Relaxed structures from a DFT study of interstitial N near the interface of amorphous HfO2 on amorphous In3GaZn2O8

They can include metastable forms and reference structures, such as a clean host or a free molecule. Learned potentials proposed many of the starting structures, and made any amorphous part.

A periodic cell (Ga10Hf40In30NO160Zn20, charge -1), relaxed in r2SCAN:
261
Lattice="11 0 0 0 11 0 0 0 26.6804" pbc="T T T"
In 1.682 9.31 0.292
O 4.533 5.776 0.426
O 5.111 0.011 0.497
Ga 0.902 4.102 0.722
O 3.404 8.23 0.712
O 10.643 5.452 0.925
N 5.944 5.561 0.939
Zn 5.015 1.866 1.101
In 9.345 2.172 1.061
O 8.025 3.877 1.117
O 0.257 7.906 1.181
Zn 6.796 7.319 1.369
O 8.723 7.184 1.549
O 7.471 9.677 1.463
In 9.605 9.443 1.751
O 0.519 2.716 1.915
In 4.787 9.526 1.932
O 0.668 10.284 1.926
In 1.786 1.039 2.019
O 2.034 5.118 1.95
Zn 6.04 4.095 2.204
In 3.672 6.555 2.228
Zn 7.186 0.388 2.368
O 9.188 0.492 2.417
O 3.51 2.186 2.4
In 8.947 5.166 2.403
Ga 0.73 6.484 2.357
O 6.271 2.218 2.66
O 5.328 7.714 2.847
O 3.091 10.461 2.913
O 9.239 3.122 3.216
Zn 3.124 3.844 3.304
O 2.057 7.407 3.288
O 4.677 5.026 3.496
O 5.747 10.664 3.551
O 10.529 5.961 3.659
In 1.496 9.316 3.707
Zn 4.253 0.902 3.795
O 10.199 9.155 3.871
Zn 7.63 2.454 4.049
In 0.07 3.44 4.125
O 7.893 5.607 4.243
O 0.725 1.285 4.258
In 9.906 0.233 4.44
In 9.23 7.4 4.631
In 5.778 6.546 4.664
O 1.942 3.991 4.798
O 7.279 8.066 4.928
O 7.952 0.664 4.964
In 6.62 9.916 5.327
O 3.497 1.341 5.473
O 3.822 6.936 5.675
O 7.115 3.109 5.801
O 9.895 3.835 5.791
O 1.833 9.364 5.769
Ga 8.137 4.678 5.912
In 1.543 1.098 6.231
In 2.641 5.287 6.257
O 4.737 9.716 6.35
O 6.325 5.518 6.388
O 10.612 0.071 6.486
O 9.905 7.899 6.54
Ga 3.339 8.492 6.518
Ga 4.267 0.43 6.885
Zn 5.523 3.608 6.905
Zn 0.262 9.198 6.942
In 7.638 1.395 7.007
O 7.445 10.329 7.224
O 5.568 1.574 7.431
O 3.839 4.233 7.532
O 1.054 5.552 7.523
O 8.745 5.325 7.583
In 10.613 4.015 7.754
O 2.748 0.312 7.9
O 0.863 2.246 7.923
Ga 9.135 7.075 7.953
O 9.084 2.326 8.121
Zn 6.409 6.055 8.198
O 2.857 8.11 8.266
In 10.336 0.599 8.561
O 6.325 4.075 8.85
O 7.536 7.589 8.781
O 0.493 9.772 8.831
Zn 1.482 6.764 8.988
In 7.017 9.694 9.121
Zn 2.149 1.94 9.342
O 10.412 7.04 9.296
Zn 5.407 1.314 9.431
In 2.64 9.809 9.509
In 4.314 4.472 9.581
O 4.95 10.38 9.623
O 7.276 1.17 9.709
O 9.061 10.034 9.742
In 8.027 3.365 9.755
O 10.069 4.247 9.839
O 5.285 6.438 9.836
O 3.984 2.449 9.899
Ga 10.513 8.814 10.249
O 2.656 5.67 10.255
O 10.444 1.21 10.525
O 2.315 0.457 10.734
O 1.341 8.047 10.694
Ga 9.81 5.926 10.793
In 7.022 7.077 11.01
In 3.779 7.216 11.103
O 1.659 2.97 11.2
O 8.017 5.269 11.174
O 6.639 9.102 11.192
In 8.544 0.565 11.252
O 9.17 7.673 11.348
In 10.611 3.037 11.612
O 3.533 9.161 11.638
Ga 5.14 10.137 11.582
Zn 0.773 0.39 11.85
O 8.493 2.693 11.766
In 3.556 1.927 11.936
O 4.061 4.083 12.091
In 2.034 4.801 12.116
O 10.815 9.7 12.081
O 5.429 0.902 12.242
O 10.879 5.26 12.191
O 5.399 6.773 12.547
In 1.359 8.359 12.78
Zn 8.053 4.219 12.899
O 8.082 10.707 13.05
In 9.144 8.807 13.114
O 10.812 1.507 13.153
O 2.581 6.598 13.202
Ga 4.99 5.112 13.26
O 2.599 0.987 13.561
O 5.214 9.861 13.682
O 6.399 4.099 13.794
O 10.725 7.519 13.884
O 1.226 3.929 13.961
Zn 5.879 8.055 13.991
O 7.73 7.699 14.065
Hf 6.357 0.437 14.217
Zn 3.383 10.367 14.331
O 9.207 4.592 14.403
Hf 10.981 5.602 14.387
Zn 9.773 0.712 14.674
Hf 1.179 2.031 14.688
O 2.242 8.773 14.679
O 4.308 5.297 14.992
O 5.186 1.937 15.085
Hf 3.135 6.99 15.345
O 8.069 0.458 15.392
O 0.471 10.932 15.366
Zn 8.285 6.71 15.565
O 10.431 2.419 15.654
O 4.892 7.979 15.667
Hf 5.805 3.903 15.767
O 1.49 5.913 15.844
O 2.459 2.382 16.216
O 5.851 10.773 16.175
O 9.996 5.959 16.253
O 3.109 10.725 16.278
O 7.468 2.816 16.364
Hf 9.253 3.858 16.42
O 6.925 5.467 16.367
Hf 1.36 9.73 16.652
Hf 4.329 1.211 16.844
O 7.628 7.951 17.031
Hf 5.8 8.944 17.2
Hf 7.772 0.929 17.314
O 4.637 3.419 17.337
O 2.507 7.832 17.287
O 10.8 8.294 17.361
O 0.14 4.118 17.575
O 9.457 10.687 17.634
Hf 0.652 6.425 17.675
Hf 2.024 3.327 17.903
O 9.242 2.096 18.191
O 8.617 4.658 18.19
O 5.93 1.282 18.307
Hf 7.07 6.029 18.337
Hf 9.033 8.808 18.314
O 5.296 7.394 18.421
O 1.282 10.671 18.446
O 4.475 9.906 18.514
O 7.212 10.03 18.519
O 3.352 1.881 18.661
O 2.178 5.186 18.723
O 0.891 2.135 19.091
Hf 10.478 0.564 19.19
O 5.957 4.834 19.323
Hf 5.228 3.014 19.435
Hf 10.045 3.682 19.411
Hf 3.584 8.14 19.357
O 10.674 5.867 19.494
O 8.34 7.195 19.474
O 1.469 7.702 19.726
O 10 9.482 19.965
Hf 5.887 10.697 20.032
Hf 2.474 0.678 20.07
O 6.832 2.467 20.471
O 9.803 1.932 20.63
O 3.604 6.566 20.645
O 4.501 1.039 20.702
O 8.695 4.5 20.692
Hf 1.514 5.764 20.666
O 2.684 9.703 20.719
O 5.054 9.039 20.892
O 0.601 0.173 20.977
O 0.461 3.984 21.031
O 4.237 3.701 21.102
Hf 9.292 6.335 21.131
Hf 0.666 9.059 21.183
O 7.309 10.633 21.392
O 2.258 1.909 21.688
O 0.101 6.96 21.874
Hf 7.516 3.46 21.991
Hf 0.239 2.099 22.079
O 7.995 7.569 22.082
Hf 4.397 5.494 22.204
O 6.407 5.18 22.36
Hf 4.115 2.129 22.608
O 2.265 5.646 22.574
Hf 3.846 9.169 22.553
Hf 8.166 9.476 22.669
O 1.911 8.571 22.825
O 10.186 9.358 22.761
O 8.887 5.349 23.032
O 4.185 0.045 23.088
O 6.183 2.286 23.144
O 9.034 2.511 23.128
O 4.663 7.401 23.235
O 4.038 4.02 23.591
O 0.56 0.662 23.688
O 0.49 3.241 23.78
Hf 7.267 6.525 23.799
Hf 1.384 6.871 23.886
O 8.602 10.849 24.229
O 7.214 8.585 24.265
O 3.157 1.81 24.496
Hf 9.788 4.158 24.455
Hf 7.533 1.637 24.577
Hf 10.505 10.212 24.683
O 3.703 9.245 24.833
O 6.119 0.159 24.865
O 5.658 5.824 24.896
O 10.914 5.912 24.877
O 7.919 3.563 25.042
O 2.813 6.297 25.195
Hf 4.122 0.163 25.253
Hf 1.148 1.86 25.269
O 0.596 8.48 25.261
Hf 3.925 4.297 25.537
O 8.384 6.226 25.486
Hf 4.489 7.463 25.507
Hf 7.265 9.92 26.086
O 10.889 0.485 26.157
O 10.551 3.121 26.155
O 2.183 3.528 26.223
O 9.251 9.099 26.189
O 5.187 3.006 26.27
Zn 7.007 4.663 26.289
Hf 9.991 7.082 26.37
O 2.415 0.351 26.535
O 7.928 1.019 26.53
O 5.947 8.396 26.576

A periodic cell (Ga10Hf40In30NO160Zn20, charge +1), relaxed in r2SCAN:
261
Lattice="11 0 0 0 11 0 0 0 26.6804" pbc="T T T"
N 6.038 7.578 0.168
In 1.789 9.226 0.195
O 4.26 5.474 0.29
O 4.996 10.954 0.542
Ga 0.875 4.107 0.728
O 3.549 8.206 0.697
O 10.503 5.406 0.894
In 9.668 1.885 0.978
Zn 5.132 1.826 1.077
O 0.483 7.769 1.089
O 7.409 9.656 1.361
O 7.034 5.362 1.594
O 8.977 7.406 1.781
In 9.747 9.427 1.789
O 0.609 2.631 1.91
Zn 7.087 7.643 1.893
O 0.787 10.195 1.869
In 1.906 0.973 1.961
O 1.957 5.052 1.984
In 3.721 6.439 2.049
In 4.74 9.559 2.07
Zn 7.254 0.351 2.35
O 3.618 2.186 2.372
In 8.949 5.252 2.386
Ga 0.793 6.48 2.414
O 9.255 0.391 2.465
O 6.449 2.241 2.512
Zn 5.984 4.087 2.507
O 9.173 3.182 2.786
O 5.323 7.666 2.822
O 3.112 10.492 3.027
O 2.205 7.372 3.239
Zn 3.056 3.806 3.29
O 4.639 5.022 3.472
O 5.795 10.719 3.561
O 10.598 5.899 3.684
In 1.567 9.247 3.74
Zn 4.293 0.953 3.847
O 10.342 9.118 3.908
Zn 7.78 2.438 3.99
In 0.037 3.405 4.008
O 0.713 1.291 4.261
O 7.964 5.635 4.284
In 9.974 0.144 4.537
In 9.294 7.383 4.646
In 5.769 6.576 4.695
O 7.314 8.136 4.657
O 1.91 3.932 4.799
O 8.022 0.682 4.937
In 6.661 9.923 5.341
O 3.532 1.375 5.503
O 7.071 3.101 5.689
O 9.82 3.649 5.655
O 3.859 6.907 5.703
O 1.863 9.253 5.791
Ga 8.12 4.651 5.885
In 1.566 1.192 6.236
In 2.632 5.257 6.24
O 4.763 9.701 6.33
O 6.349 5.53 6.378
O 10.693 0.053 6.526
O 9.873 7.956 6.548
Ga 3.376 8.458 6.565
Ga 4.277 0.408 6.907
Zn 5.517 3.582 6.895
In 7.647 1.42 6.977
Zn 0.318 9.171 6.985
O 7.492 10.338 7.202
O 5.589 1.563 7.419
O 3.847 4.235 7.519
O 8.839 5.309 7.476
O 1.022 5.55 7.464
In 10.598 3.987 7.686
O 2.74 0.297 7.882
O 0.878 2.275 7.928
Ga 9.146 7.059 7.945
O 9.099 2.326 8.087
Zn 6.366 6.062 8.195
O 2.882 8.087 8.307
In 10.339 0.581 8.573
O 7.538 7.566 8.747
O 6.344 4.076 8.805
O 0.512 9.756 8.863
Zn 1.47 6.729 8.978
In 7.04 9.685 9.106
O 10.421 7.03 9.282
Zn 5.429 1.317 9.438
Zn 2.134 1.961 9.375
In 2.646 9.819 9.519
In 4.321 4.46 9.581
O 4.98 10.383 9.585
O 7.301 1.185 9.689
O 9.07 10.033 9.732
In 8.032 3.362 9.75
O 10.062 4.247 9.807
O 5.281 6.425 9.829
O 3.994 2.442 9.894
O 2.647 5.647 10.236
Ga 10.521 8.8 10.263
O 10.448 1.21 10.524
O 2.314 0.468 10.74
O 1.336 8.007 10.723
Ga 9.808 5.917 10.781
In 7.011 7.07 11.018
In 3.749 7.221 11.062
O 1.659 2.973 11.2
O 8.011 5.266 11.159
O 6.651 9.1 11.175
In 8.545 0.568 11.252
O 9.172 7.668 11.332
In 10.61 3.042 11.599
O 3.543 9.169 11.591
Ga 5.151 10.135 11.561
O 8.495 2.696 11.761
Zn 0.773 0.392 11.865
In 3.56 1.929 11.944
O 4.055 4.085 12.085
In 2.029 4.805 12.118
O 10.809 9.7 12.083
O 5.436 0.899 12.221
O 10.868 5.253 12.188
O 5.367 6.784 12.527
In 1.335 8.347 12.799
Zn 8.058 4.222 12.894
O 8.072 10.71 13.045
In 9.125 8.805 13.102
O 10.802 1.52 13.157
Ga 4.983 5.121 13.249
O 2.561 6.595 13.226
O 2.59 1 13.572
O 5.197 9.866 13.673
O 6.399 4.112 13.777
O 10.696 7.516 13.894
O 1.214 3.936 13.965
O 7.705 7.692 14.041
Zn 5.853 8.056 13.979
Hf 6.353 0.43 14.208
Zn 3.371 10.374 14.337
O 9.189 4.609 14.417
Hf 10.966 5.598 14.387
Zn 9.75 0.739 14.671
Hf 1.161 2.041 14.695
O 2.223 8.78 14.695
O 4.315 5.301 14.993
O 5.187 1.943 15.068
Hf 3.126 6.979 15.343
O 8.059 0.435 15.401
O 0.456 10.961 15.375
Zn 8.274 6.723 15.546
O 10.407 2.444 15.679
Hf 5.816 3.9 15.745
O 4.877 7.986 15.664
O 1.47 5.92 15.858
O 2.442 2.411 16.23
O 5.831 10.779 16.176
O 9.975 5.964 16.276
O 3.09 10.746 16.29
O 7.471 2.802 16.375
Hf 9.226 3.884 16.441
O 6.961 5.443 16.371
Hf 1.34 9.745 16.638
Hf 4.326 1.232 16.828
O 7.615 7.954 17.027
Hf 5.789 8.952 17.192
Hf 7.766 0.921 17.321
O 4.676 3.412 17.331
O 2.506 7.839 17.305
O 10.783 8.303 17.356
O 0.089 4.114 17.621
Hf 0.611 6.431 17.666
O 9.464 10.69 17.651
Hf 1.967 3.32 17.919
O 5.922 1.277 18.312
O 9.2 2.068 18.295
O 8.578 4.636 18.254
Hf 7.036 6.031 18.333
Hf 9.018 8.815 18.309
O 5.277 7.391 18.408
O 4.461 9.901 18.536
O 7.205 10.027 18.512
O 1.27 10.657 18.462
O 3.341 1.901 18.661
O 2.157 5.189 18.711
O 0.856 2.114 19.119
Hf 10.451 0.557 19.234
Hf 3.539 8.139 19.29
Hf 5.223 3.006 19.413
O 5.95 4.836 19.358
Hf 10.002 3.675 19.456
O 10.629 5.873 19.514
O 8.306 7.197 19.475
O 1.421 7.71 19.703
Hf 2.498 0.63 20.023
O 9.978 9.486 19.987
Hf 5.902 10.697 20.046
O 6.801 2.457 20.505
Hf 1.483 5.78 20.62
O 3.577 6.61 20.632
O 4.505 1.028 20.712
O 2.714 9.67 20.703
O 9.807 1.933 20.763
O 8.735 4.503 20.827
O 0.643 0.167 20.983
O 0.505 3.975 21.007
O 5.116 9.066 20.958
O 4.246 3.694 21.101
Hf 9.241 6.387 21.131
Hf 0.681 9.072 21.16
O 7.369 10.736 21.358
O 2.302 1.908 21.641
O 0.047 6.982 21.877
Hf 0.363 2.132 22.032
Hf 7.406 3.51 22.001
Hf 4.35 5.488 22.146
O 8.003 7.695 22.077
O 6.369 5.266 22.329
O 2.219 5.657 22.512
Hf 4.107 2.133 22.6
Hf 3.877 9.126 22.564
Hf 8.222 9.623 22.665
O 1.927 8.547 22.788
O 10.234 9.43 22.773
O 4.173 0.018 23.117
O 6.057 2.454 23.249
O 8.787 5.461 23.175
O 4.762 7.355 23.293
O 8.637 2.711 23.47
O 3.949 4.075 23.568
O 0.676 0.665 23.706
Hf 7.206 6.678 23.743
O 0.343 3.212 23.776
Hf 1.262 6.872 23.776
O 7.277 8.731 24.252
O 8.668 10.912 24.31
O 3.236 1.868 24.556
Hf 9.683 4.185 24.554
Hf 10.559 10.268 24.657
O 6.134 0.262 24.948
Hf 7.186 2.066 24.918
O 10.825 5.933 24.887
O 3.63 9.185 24.869
O 5.735 5.746 24.959
O 2.677 6.275 25.051
Hf 4.12 0.1 25.248
O 0.587 8.48 25.214
Hf 1.161 1.905 25.261
Hf 3.962 4.074 25.543
Hf 4.317 7.245 25.51
O 8.27 6.559 25.584
O 8.055 3.745 25.725
Hf 7.513 10.138 25.997
O 5.456 2.813 26.09
O 5.974 8.596 26.13
O 10.848 0.604 26.192
O 10.63 3.157 26.193
O 2.204 3.461 26.287
O 9.396 9.203 26.272
Zn 6.939 5.189 26.399
Hf 10.059 7.138 26.364
O 2.384 0.316 26.486
O 7.953 1.078 26.658

A periodic cell (Ga10Hf40In30NO160Zn20, charge +1), relaxed in r2SCAN:
261
Lattice="11 0 0 0 11 0 0 0 26.6804" pbc="T T T"
O 7.868 0.973 0.003
O 4.33 5.736 0.284
In 1.611 9.334 0.256
N 7.017 8.312 0.463
O 4.841 0.214 0.617
O 3.321 8.255 0.661
Ga 0.755 4.101 0.754
O 10.438 5.473 0.885
In 9.617 1.772 0.97
Zn 4.874 2.069 1.116
O 0.236 7.839 1.161
O 7.406 9.522 1.272
O 7.008 5.239 1.506
In 9.65 9.306 1.835
O 0.484 2.654 1.936
In 4.651 9.558 1.915
O 0.659 10.274 1.907
Zn 7.069 0.499 2.028
O 1.879 5.074 1.965
In 3.574 6.508 2.046
Zn 6.858 7.151 2.041
In 1.758 1.017 2.259
O 9.057 0.279 2.432
In 8.894 5.16 2.39
Ga 0.647 6.455 2.419
O 8.764 7.405 2.404
O 3.453 2.231 2.487
O 6.257 2.276 2.602
Zn 5.931 4.14 2.642
O 9.058 3.088 2.783
O 5.182 7.678 2.841
O 3.055 10.453 3.032
O 2.037 7.362 3.243
Zn 2.953 3.876 3.361
O 5.8 10.677 3.401
O 4.527 5.077 3.485
O 10.544 5.712 3.697
Zn 4.325 0.918 3.806
In 1.496 9.244 3.779
Zn 7.661 2.37 4.006
In 10.928 3.448 4.043
O 10.31 9.13 3.965
O 0.63 1.276 4.236
O 7.806 5.516 4.256
In 9.865 0.135 4.505
In 9.115 7.365 4.567
In 5.588 6.578 4.788
O 1.815 3.885 4.876
O 7.131 8.033 4.91
O 7.933 0.657 4.969
In 6.573 9.93 5.273
O 3.471 1.317 5.449
O 6.978 3.048 5.72
O 9.711 3.596 5.685
O 3.694 6.887 5.73
O 1.793 9.292 5.825
Ga 8.004 4.609 5.889
In 1.509 1.163 6.223
In 2.535 5.215 6.313
O 4.68 9.688 6.282
O 6.221 5.463 6.409
O 10.614 0.062 6.498
O 9.807 7.882 6.478
Ga 3.288 8.466 6.583
Ga 4.211 0.388 6.877
Zn 5.431 3.544 6.923
Zn 0.186 9.157 6.937
In 7.578 1.387 7.01
O 7.379 10.311 7.188
O 5.508 1.535 7.431
O 8.736 5.277 7.481
O 0.93 5.529 7.519
O 3.758 4.182 7.569
In 10.515 3.956 7.688
O 2.693 0.299 7.885
O 0.826 2.253 7.921
Ga 9.102 7.027 7.91
O 9.04 2.3 8.11
Zn 6.357 6.024 8.215
O 2.854 8.07 8.328
In 10.305 0.574 8.561
O 6.295 4.048 8.831
O 7.51 7.538 8.756
O 0.452 9.738 8.823
Zn 1.429 6.728 9.003
In 6.983 9.644 9.089
O 10.366 7.023 9.266
Zn 5.366 1.268 9.432
Zn 2.117 1.945 9.351
In 2.589 9.799 9.518
In 4.295 4.444 9.612
O 4.913 10.342 9.61
O 7.241 1.175 9.69
O 9.02 10.018 9.719
In 7.985 3.342 9.771
O 10.022 4.229 9.81
O 3.963 2.421 9.907
O 5.27 6.405 9.859
O 2.633 5.66 10.249
Ga 10.476 8.79 10.245
O 10.41 1.191 10.521
O 2.287 0.449 10.741
O 1.298 8.029 10.7
Ga 9.789 5.905 10.773
In 7.007 7.062 11.027
In 3.76 7.214 11.088
In 8.496 0.545 11.228
O 1.646 2.961 11.201
O 7.998 5.252 11.171
O 6.616 9.087 11.167
O 9.157 7.658 11.341
In 10.595 3.027 11.583
Ga 5.12 10.115 11.581
O 3.502 9.15 11.656
Zn 0.738 0.385 11.839
O 8.482 2.671 11.775
In 3.553 1.908 11.942
O 4.063 4.079 12.081
In 2.03 4.796 12.109
O 10.795 9.699 12.08
O 5.428 0.876 12.236
O 10.87 5.245 12.174
O 5.385 6.784 12.559
In 1.373 8.384 12.782
Zn 8.078 4.214 12.899
O 8.056 10.689 13.027
In 9.141 8.8 13.106
O 10.846 1.523 13.164
Ga 5 5.108 13.246
O 2.58 6.603 13.207
O 2.648 1.003 13.609
O 5.223 9.85 13.695
O 6.421 4.112 13.786
O 10.735 7.532 13.876
O 1.255 3.949 13.969
Zn 5.88 8.043 14.026
O 7.733 7.693 14.063
Hf 6.392 0.404 14.209
O 9.229 4.613 14.401
Hf 0.006 5.618 14.359
Zn 3.412 10.372 14.379
Zn 9.818 0.734 14.673
Hf 1.215 2.053 14.691
O 2.255 8.791 14.706
O 4.354 5.301 14.996
O 5.242 1.941 15.083
Hf 3.184 6.995 15.321
O 8.133 0.388 15.389
O 0.546 10.992 15.395
Zn 8.312 6.724 15.559
O 10.453 2.431 15.68
O 4.921 8.002 15.722
Hf 5.864 3.904 15.751
O 1.525 5.941 15.823
O 2.513 2.381 16.232
O 10.03 5.965 16.25
O 5.89 10.766 16.192
O 7.535 2.793 16.345
Hf 9.28 3.883 16.406
O 7.011 5.435 16.383
O 3.191 10.697 16.366
Hf 1.383 9.759 16.665
Hf 4.396 1.229 16.825
O 7.689 7.948 17.051
Hf 7.875 0.913 17.298
O 2.563 7.825 17.301
O 10.864 8.283 17.324
Hf 5.891 8.964 17.265
O 4.719 3.438 17.362
O 0.18 4.122 17.58
Hf 0.653 6.395 17.623
O 9.607 10.688 17.649
Hf 2.048 3.296 17.917
O 8.678 4.637 18.212
O 6.009 1.305 18.287
O 9.256 2.051 18.313
Hf 9.12 8.817 18.307
Hf 7.12 6.008 18.353
O 5.349 7.321 18.393
O 7.327 10.073 18.491
O 1.412 10.619 18.515
O 3.418 1.875 18.68
O 2.24 5.191 18.687
O 4.681 9.809 18.759
O 0.907 2.104 19.076
Hf 3.553 8.083 19.17
Hf 10.533 0.531 19.291
Hf 5.258 2.993 19.419
Hf 10.106 3.661 19.421
O 6.125 4.761 19.446
O 10.721 5.872 19.496
O 8.389 7.186 19.466
O 1.511 7.721 19.733
O 10.173 9.404 19.928
Hf 6.265 -0.001 20.134
Hf 2.65 0.583 20.081
O 6.843 2.252 20.503
Hf 1.585 5.772 20.59
O 3.725 6.64 20.576
O 9.934 1.959 20.749
O 8.769 4.481 20.739
O 3.004 9.61 20.747
O 4.599 1.066 20.757
O 0.782 0.131 21.011
O 0.579 4.003 20.996
O 8.038 10.87 21.007
O 4.337 3.715 21.115
Hf 9.352 6.355 21.118
Hf 0.781 9.052 21.192
O 2.372 1.949 21.637
O 5.88 9.629 21.677
Hf 7.502 3.451 21.931
O 0.168 6.982 21.879
O 8.07 7.637 22.044
Hf 0.433 2.157 22.063
Hf 4.471 5.545 22.135
O 6.48 5.189 22.422
O 2.354 5.642 22.463
Hf 8.024 9.596 22.484
Hf 4.065 9.253 22.634
Hf 4.143 2.22 22.662
O 10.129 9.404 22.725
O 2.034 8.606 22.821
O 8.965 5.426 23.051
O 4.024 0.172 23.179
O 6.182 2.353 23.211
O 4.781 7.357 23.233
O 8.814 2.67 23.308
O 4.126 4.147 23.609
O 0.64 0.675 23.694
Hf 1.423 6.889 23.712
O 0.4 3.24 23.8
Hf 7.358 6.605 23.768
O 7.227 8.632 24.244
O 8.543 10.934 24.198
Hf 9.701 4.232 24.54
O 3.237 2.023 24.637
Hf 10.497 10.235 24.551
Hf 7.454 1.801 24.705
O 0.056 5.879 24.842
O 3.862 9.245 24.806
O 6.087 0.261 24.956
O 2.84 6.282 24.998
O 5.908 6.013 25.089
O 0.63 8.48 25.164
Hf 4.077 0.208 25.301
Hf 1.115 1.89 25.294
O 8.551 6.269 25.443
O 7.989 3.59 25.508
Hf 4.439 7.37 25.513
Hf 3.768 4.263 25.557
Hf 7.433 9.931 25.84
O 10.721 0.586 26.119
O 10.544 3.147 26.211
Hf 10.183 7.115 26.171
O 9.406 9.136 26.16
O 5.29 3.195 26.311
O 2.088 3.525 26.309
O 2.259 0.29 26.355
Zn 6.677 4.734 26.362
O 5.741 8.727 26.671
